## NiWO4 (#13)
r²SCAN+U results
density: 7.91 g/cc
energy relative to competing phases: -62 meV atom⁻¹

## Zr2ZnN (#63)
DFT-r2SCAN results
density: 6.97 g/cc
energy relative to competing phases: 26 meV atom⁻¹
cohesive energy (E_coh): 5.55 eV per atom
density of states at the Fermi energy: 0.48 per eV per atom

## Ge3Te4 (#227)
r²SCAN+rVV10 results
density: 5.71 g/cc
energy relative to competing phases: 117 meV atom⁻¹
cohesive energy (E_coh): 3.11 eV per atom
density of states at the Fermi energy: 0.29 per eV per atom

## YSc4Zr (Amm2)
DFT-r2SCAN results
density: 3.86 g/cc
energy relative to competing phases: 47 meV atom⁻¹
cohesive energy (E_coh): 4.28 eV per atom
density of states at the Fermi energy: 1.10 per eV per atom

## Y3ScO6 (#206)
r²SCAN+rVV10 results
density: 4.82 g/cc
cohesive energy (E_coh): 7.33 eV per atom

## Nb2S (#129)
vdW-DF3-opt2 results
density: 7.12 g/cc
energy relative to competing phases: 35 meV atom⁻¹
density of states at the Fermi energy: 0.70 per eV per atom

## TaO (#221)
DFT-r2SCAN results
density: 13.17 g/cc
energy relative to competing phases: 23 meV atom⁻¹
cohesive energy (E_coh): 7.56 eV per atom
density of states at the Fermi energy: 0.27 per eV per atom

## Ba2Mn2O5 (#63)
r²SCAN+U results
density: 5.83 g/cc
energy relative to competing phases: 41 meV atom⁻¹